Computed values

| formula | symmetry | case | theory | result |
|---|---|---|---|---|
| 4H-ZnS | - | strained +4.5% in shear between [1-100] and [11-20] | MACE-MPA-0+D3(BJ) (machine-learned potential) | energy relative to the unstrained cell 3.590 meV/atom; shear stress 1.314 GPa |
| In2GeTe | I-42d | +0.8% biaxial strain in the (001) plane | SG4 | energy relative to the unstrained cell 0.628 meV/atom; mean in-plane stress, positive in tension 0.425 GPa |
| Ba3Sc4O9 | R-3 | +4.5% biaxial strain in the (11-20) plane | rigid-ion Morse (force field) | energy relative to the unstrained cell 43.31 meV/atom; mean in-plane stress, positive in tension 9.785 GPa |
| WO3 | P4/nmm, #129 | -1.2% (100) biaxial strain | MS-PBEl | energy relative to the unstrained cell 3.371 meV/atom; mean in-plane stress, positive in tension -2.860 GPa |
| SnGeSTe | Pm | -0.5% biaxial strain in the (100) plane | PBEsol | energy relative to the unstrained cell 0.302 meV/atom; mean in-plane stress, positive in tension -0.363 GPa |
| SrCaBi4O8 | Cm, #8 | -1.2% (100) biaxial strain | PET-OMAD-S+D3(BJ) (machine-learned potential) | energy relative to the unstrained cell 1.199 meV/atom; mean in-plane stress, positive in tension -1.060 GPa |
| pyrite-type PbO2 | - | strained +4.5% in shear between [110] and [001] | r²SCAN | energy relative to the unstrained cell 6.057 meV/atom; shear stress 3.343 GPa |
| cubic spinel CdIn2O4 | - | uniaxial strain ε = -1% along [001] | PBEsol | energy relative to the unstrained cell 0.355 meV/atom; uniaxial stress, positive in tension -0.812 GPa |
| GeSe2O6 | P2_1/c, #14 | -0.5% (100) biaxial strain | r²SCAN | energy relative to the unstrained cell 0.176 meV/atom; mean in-plane stress, positive in tension -0.402 GPa |
| NaCl-type BaO | - | -1% (001) biaxial strain | r²SCAN | energy relative to the unstrained cell 2.286 meV/atom; mean in-plane stress, positive in tension -1.557 GPa |
| L12 Ni3Al | - | +2.4% (110) biaxial strain | SevenNet-l3i5 (machine-learned potential) | energy relative to the unstrained cell 13.05 meV/atom; mean in-plane stress, positive in tension 7.539 GPa |
| Al2B2P3As | P3m1, #156 | strained +1.5% in shear between [0001] and [11-20] | BEEF-vdW | energy relative to the unstrained cell 0.530 meV/atom; shear stress 0.684 GPa |
| In2GaAlP4 | Cm, #8 | -2.4% (100) biaxial strain | PET-OMat-S (machine-learned potential) | energy relative to the unstrained cell 13.11 meV/atom; mean in-plane stress, positive in tension -3.812 GPa |
| CaGaH5 | P2_1, #4 | +2% (001) biaxial strain | BLYP+D3(BJ) | energy relative to the unstrained cell 2.126 meV/atom; mean in-plane stress, positive in tension 1.622 GPa |
| anatase (TiO2) | - | under uniaxial strain of +1.5% in the [100] direction, other dimensions fixed | PBEsol | energy relative to the unstrained cell 2.698 meV/atom; uniaxial stress, positive in tension 4.982 GPa |
| BaCa4Te5 | C2/m | -3% biaxial strain in the (001) plane | MACE-MPA-0 (machine-learned potential) | energy relative to the unstrained cell 14.87 meV/atom; mean in-plane stress, positive in tension -2.341 GPa |
| rhombohedral MoS2 | - | -0.8% (0001) biaxial strain | CHGNet 0.3.0+D3(BJ) (machine-learned potential) | energy relative to the unstrained cell 1.911 meV/atom; mean in-plane stress, positive in tension -1.995 GPa |
| Al4CO4 | Cmc21 | -2% uniaxial strain along [010] | PET-MAD-S 1.6 (machine-learned potential) | energy relative to the unstrained cell 1.943 meV/atom; uniaxial stress, positive in tension -2.490 GPa |
| CsCaP | P4/nmm, #129 | -1% (001) biaxial strain | optB88-vdW | energy relative to the unstrained cell 1.014 meV/atom; mean in-plane stress, positive in tension -0.486 GPa |
| bulk Janus 3R-MoSSe | - | (0001)-plane biaxial strain: +1.5%, cell clamped out of plane | PET-OMat-S+D3(BJ) (machine-learned potential) | energy relative to the unstrained cell 6.003 meV/atom; mean in-plane stress, positive in tension 3.453 GPa |
| WP2 | Cmc2_1, #36 | (001)-plane biaxial strain: +2%, cell clamped out of plane | PET-OMAD-S (machine-learned potential) | energy relative to the unstrained cell 15.60 meV/atom; mean in-plane stress, positive in tension 8.313 GPa |
| CaHOF | R3m, #160 | +0.8% (0001) biaxial strain | PBEsol | energy relative to the unstrained cell 0.680 meV/atom; mean in-plane stress, positive in tension 1.011 GPa |
| beta-cristobalite SiO2 | I-42d, #122 | +1.5% (110) biaxial strain | PBEsol | energy relative to the unstrained cell 1.723 meV/atom; mean in-plane stress, positive in tension 1.194 GPa |
| CdHfN2 | R-3m, #166 | -0.8% (0001) biaxial strain | LDA | energy relative to the unstrained cell 2.468 meV/atom; mean in-plane stress, positive in tension -3.775 GPa |